## Sr$_{3}$Rh$_{3}$Sn (No. 63)
r2SCAN results
unscreened plasma energy of free electrons: 2.66 eV
least unscreened plasma energy over polarisations: 1.64 eV
lowest plasmon: 10.23 eV
plasmonic quality −ε1/ε2 at 633 nm: 0.05
sunlight absorbed by an opaque piece: 46 %
daylight through a 10 nm film: 31 %

## MnGe$_{4}$Se$_{5}$ (No. 79)
r²SCAN shifted to the HSE06 gap results
refractive index at long wavelengths: 4.57
electronic permittivity: 20.9
refractive index at 589 nm: 5.31
birefringence at long wavelengths: 0.700
birefringence at 589 nm: 0.651
onset of direct absorption at 1 per μm: 1.20 eV

## Hf$_{3}$Pd$_{2}$CuZn$_{3}$ (No. 189)
r2SCAN results
states at the Fermi level per eV per atom of its element (Hf 5d): 1.18
states at the Fermi level per eV per atom of its element (Pd 4d): 0.17
states at the Fermi level per eV per atom of its element (Cu 3d): 0.13
states at the Fermi level per eV per atom of its element (Zn 3d): 0.014

## Y$_{4}$Ni$_{3}$Pd (No. 25)
r2SCAN results
permittivity at 633 nm (ε1): -2.7
permittivity at 633 nm (ε2): 18

## AgFe$_{2}$GaTe$_{4}$ (No. 121)
r²SCAN+rVV10 results
net moment: 0.00 μB per atom

## CsRb$_{4}$Zn$_{3}$F$_{12}$ (No. 229)
r2SCAN results
site moments (Cs): 0.04 μB
site moments (Zn): 0.11 μB

## Nd2Zn6Ge3 (P-62m)
r2SCAN results
colour CIELAB (L*): 82
colour CIELAB (a*): -2
colour CIELAB (b*): 0.00
colour CIELAB (C*): 2

## SiSeS (Ima2)
r²SCAN+rVV10 results
mean electron mass: 0.83 electron masses

## LaMgZn$_{10}$ (No. 47)
r2SCAN results
interband ε2 (3 eV): 15
interband ε2 (5 eV): 4.5

## AgCuSbS$_{4}$ (No. 74)
HSE06 results
sizes of the largest moments within atomic spheres (Cu): 0.48 μB

## Zr$_{2}$SiAsTe$_{2}$ (No. 115)
r²SCAN+rVV10 results
colour CIELAB (L*): 71
colour CIELAB (a*): 0.00
colour CIELAB (b*): -3
colour CIELAB (C*): 3

## Mg$_{6}$PdSb$_{2}$ (No. 189)
r2SCAN results
energy of formation: -0.43 eV per atom